DFT results

compound & symmetry & case & method & remark & result \\
\hline
HfNbTa(100) surface & I4mm, No. 107 & slab thickness = 5.0 Å & HISS & doubtful & density of states within about 0.2 eV of the Fermi level 0.764 states/eV per atom \\
NbCrP & P-62m & (10-10) surface, 5.5 Å film & r2SCAN & - & density of states within about 0.2 eV of the Fermi level 0.613 states/eV per atom; spin polarisation near the Fermi level 17.10 %; largest spin moment on one atom 2.618 μB \\
Y2PdCuAl4 & Amm2 & (010) surface, 4.2 Å film & r2SCAN & - & density of states within about 0.2 eV of the Fermi level 0.637 states/eV per atom \\
Pb2U & Cmmm, No. 65 & - & r2SCAN & - & density of states within about 0.2 eV of the Fermi level 0.653 states/eV per atom; spin polarisation near the Fermi level 29.17 %; largest spin moment on one atom 2.704 μB \\
Al3CuRu2(100) surface & Pmma, No. 51 & slab thickness = 10.4 Å & HSE06 & - & density of states within about 0.2 eV of the Fermi level 0.371 states/eV per atom \\
CoAl6Ge2 & P-62m & (10-10) surface, 5.7 Å film & r2SCAN+rVV10 & - & density of states within about 0.2 eV of the Fermi level 0.408 states/eV per atom \\
AuIn2Pd(110) surface & Fm-3m, No. 225 & slab thickness = 9.4 Å & HSE06 & doubtful & density of states within about 0.2 eV of the Fermi level 0.329 states/eV per atom \\
Al2Nb2Ti3(0001) surface & R-3m, No. 166 & slab thickness = 13.3 Å & r2SCAN & - & density of states within about 0.2 eV of the Fermi level 1.094 states/eV per atom \\
AuCaPtSr(110) surface & F-43m, No. 216 & slab thickness = 10.2 Å & HSE06 & doubtful & density of states within about 0.2 eV of the Fermi level 0.323 states/eV per atom \\
Rh3Ru & - & (100) thin film, around 8 angstroms thick, outermost ruthenium swapped out for osmium & AM05 & - & density of states within about 0.2 eV of the Fermi level 1.598 states/eV per atom \\
FeNi & - & (110) thin film, t_film ≈ 9 Å, surface ∥ parent {100}_cubic & WC & - & density of states within about 0.2 eV of the Fermi level 0.859 states/eV per atom; spin polarisation near the Fermi level -56.58 %; largest spin moment on one atom 2.860 μB \\
Co2MgNb & P4/mmm, No. 123 & - & PBEsol & - & density of states within about 0.2 eV of the Fermi level 0.825 states/eV per atom; mean Fermi velocity 2.439 10⁵ m/s; spin polarisation near the Fermi level 26.98 %; shear modulus (Hill average) 59.46 GPa; Young's modulus (Hill average) 154.1 GPa; elastic constant C11 227.8 GPa \\
Cu4HfZn4(100) surface & I4/mmm, No. 139 & slab thickness = 8.4 Å & HSE06 & doubtful & density of states within about 0.2 eV of the Fermi level 0.208 states/eV per atom \\
Al3AuRu2(110) surface & P4/mmm, No. 123 & slab thickness = 6.5 Å & r2SCAN+SOC & doubtful & density of states within about 0.2 eV of the Fermi level 0.467 states/eV per atom \\
HfAgZn & - & (11-20) film, about 9 Å thick, with Mg for the outermost Ag & HISS & - & density of states within about 0.2 eV of the Fermi level 0.530 states/eV per atom \\
La2Sr(10-11) surface & P-3m1, No. 164 & slab thickness = 12.4 Å & HSE06 & - & density of states within about 0.2 eV of the Fermi level 1.307 states/eV per atom \\
WMo2Co2 & I4mm & - & r2SCAN & - & density of states within about 0.2 eV of the Fermi level 0.523 states/eV per atom; spin polarisation near the Fermi level -43.42 %; largest spin moment on one atom 1.301 μB \\
Ba2GaPdRh & P4/nmm, No. 129 & - & HSE12 & doubtful & density of states within about 0.2 eV of the Fermi level 0.322 states/eV per atom \\
NiScSi3(100) surface & Cmmm, No. 65 & slab thickness = 5.7 Å & PBEsol & - & density of states within about 0.2 eV of the Fermi level 0.559 states/eV per atom \\
kotulskite (palladium monotelluride) & - & (11-20) surface, slab thickness = 6.2 Å & r2SCAN+rVV10 & doubtful & density of states within about 0.2 eV of the Fermi level 0.455 states/eV per atom \\
NbS4Te2W2 & Cm, No. 8 & 2D sheet, 2-layer & HSEsol & - & density of states within about 0.2 eV of the Fermi level 0.264 states/eV per atom \\
CoGa2Ti & - & (001) thin film, ~9 Å thick, indexed on the ordered crystal's axes & PBEsol & - & density of states within about 0.2 eV of the Fermi level 0.490 states/eV per atom \\
BaY3Ru & Pmma & - & r2SCAN+SOC & - & density of states within about 0.2 eV of the Fermi level 0.865 states/eV per atom \\
CaLaZn & I4mm & (100) surface, 7.2 Å film & r2SCAN+SOC & - & density of states within about 0.2 eV of the Fermi level 1.054 states/eV per atom \\